Within r2SCAN meta-GGA, LaRuSi2 (Cmcm) is found to have a formation energy of -0.9 eV atom⁻¹. Within r²SCAN+rVV10, BaTaF7 (Pa-3) is found to have a formation energy of -3.9 eV atom⁻¹. Within r²SCAN+D4, Al2GeSiTe2 (P-3m1) is found to have a formation energy of -0.3 eV atom⁻¹. Within revTPSS, MoRe2C (P-3m1) is found to have a formation energy of 0.0 eV atom⁻¹. Within r2SCAN meta-GGA, La4Cu3RhO12 (P21/c) is found to have a formation energy of -2.3 eV atom⁻¹. LuAuO2 (R-3m) was studied in r2SCAN meta-GGA, where its formation energy equals -2.4 eV atom⁻¹. Within r2SCAN meta-GGA, Lu3ScO6 (R-3) is found to have a formation energy of -3.8 eV atom⁻¹. CsPd2As2 (Cmcm) was studied in r2SCAN meta-GGA, where its formation energy equals -0.6 eV atom⁻¹. Within r²SCAN+rVV10, CsNaTh5Sb6 (R3m) is found to have a formation energy of -0.9 eV atom⁻¹. Within r2SCAN meta-GGA, HfZr7AgAl2Pb4N4 (Pm) is found to have a formation energy of -0.9 eV atom⁻¹. Within r2SCAN meta-GGA, La11Rh4In9 (Cmmm) is found to have a formation energy of -0.8 eV atom⁻¹. Within r2SCAN meta-GGA, La2Pd2Sn (P4/mbm) is found to have a formation energy of -1.0 eV atom⁻¹. Li2Co12Ni7 (P3m1) was studied in r2SCAN meta-GGA, where its formation energy equals 0.0 eV atom⁻¹. Within r2SCAN meta-GGA, MnCoGe (Ima2) is found to have a formation energy of -0.2 eV atom⁻¹. Pd2Ag5Au5 (C2/m) was studied in r2SCAN meta-GGA, where its formation energy equals -0.1 eV atom⁻¹. Cu4SnSiTe6 (P1) was studied in r²SCAN+rVV10, where its formation energy equals -0.1 eV atom⁻¹. PbTiO4 (I41md) was studied in HSE06 hybrid DFT, where its formation energy equals -1.9 eV atom⁻¹. Within DFT-LDA, MoIrPt7 (Fmm2) is found to have a formation energy of -0.2 eV atom⁻¹. Ti4SiB6 (Cmmm) was studied in r2SCAN meta-GGA, where its formation energy equals -0.9 eV atom⁻¹. Within r²SCANh, CaBeO2 (I-42d) is found to have a formation energy of -2.9 eV atom⁻¹. Within r2SCAN meta-GGA, V15OsB16 (Pmm2) is found to have a formation energy of -0.9 eV atom⁻¹. CsAg2I3 (Cmcm) was studied in r²SCAN+rVV10, where its formation energy equals -0.8 eV atom⁻¹. Within HSE06 hybrid DFT, K2GaAlTeSe3 (Cmmm) is found to have a formation energy of -1.1 eV atom⁻¹. Within r2SCAN meta-GGA, Ta5Ni21Pt5Te10 (I4) is found to have a formation energy of -0.3 eV atom⁻¹. Within r2SCAN meta-GGA, SrCd3B8O16 (P63) is found to have a formation energy of -2.4 eV atom⁻¹. Si3N4 (P2/m) was studied in r2SCAN meta-GGA, where its formation energy equals -1.2 eV atom⁻¹. As measured, Si3N4 (β, P63) has a formation enthalpy of -827.8 kJ/mol, or -1.226 eV/atom. Ba2SrTi2O7 (I4mm) was studied in r2SCAN meta-GGA, where its formation energy equals -3.3 eV atom⁻¹. Ba(O2)2 (P63/mmc) was studied in r²SCAN+rVV10, where its formation energy equals -1.3 eV atom⁻¹. Within HSE06 hybrid DFT, thortveitite (Sc2Si2O7) is found to have a formation energy of -3.3 eV atom⁻¹. Within r²SCAN+rVV10, TcTe7S4O27F (P1) is found to have a formation energy of -1.3 eV atom⁻¹. Within r2SCAN meta-GGA, MgAl6GeP8 (Pmn21) is found to have a formation energy of -0.6 eV atom⁻¹. Within r2SCAN meta-GGA, Ca5Si2Sb (I4/mcm) is found to have a formation energy of -0.8 eV atom⁻¹.